Simulation summary

compound & space group & theory & remark & SnGe$_2$STe$_2$–PbGe$_2$STe$_2$ mixing energy (P3m1 endmembers as reference) [meV per atom] \\
\hline
SnPbGe4S2Te4 & Cm & DFT-LDA & doubtful: it includes the strain energy of another functional's geometry & -0.693 \\